Computed values

Crystal & Space group & System & Theory & Remark & Result \\
\hline
Sc$_3$InO$_6$ & Cm & biaxial ε$_∥$ = +3.6%, (010) plane & DFT (PBE) & - & unit cell dimension a 12.43 Å; unit-cell parameter b 3.146 Å; unit-cell parameter c 7.089 Å; density 4.320 g/cc; average nearest-neighbour interatomic distance 2.087 Å; d$_{min}$(O–first shell) 2.024 Å \\
Hf$_2$GeSiO$_8$ & I$\bar{4}$ & biaxial ε$_∥$ = -0.8%, (001) plane & SevenNet-l3i5 (machine-learned potential) & - & atomic volume 10.1 Å³/atom \\
Cu$_2$Pd$_5$ & C2/m & +3.6% [100]/[010] shear strain & DFT (PBEsol) & - & computed band gap 0.00 eV \\
FeNiOS & R3m & - & DFT (PBEsol) & doubtful & ΔH$_f$ -0.49 eV atom⁻¹ \\
WHf$_4$Si$_5$ & R$\bar{3}$m & - & DFT (PBEsol) & - & ΔH$_f$ -0.39 eV atom⁻¹ \\
ordered Sn$_{0.25}$Ge$_{0.75}$S & C2/m & - & PET-MAD-S 1.6 (machine-learned potential) & - & atomic volume 21.5 Å³/atom \\
gamma-Si3N4 & Fd-3m & -1.5% biaxial strain in the (001) plane & r2SCAN meta-GGA & doubtful & m$_h$* (harmonic average over directions) 0.756 m₀ \\
ordered Mg$_{0.5}$Zn$_{0.5}$O & P$\bar{4}$m2 & biaxial ε$_∥$ = +1.2%, (100) plane & rigid-ion Morse (force field) & - & softest optical mode frequency at q = 0 (negative if unstable) 191.9 cm⁻¹ \\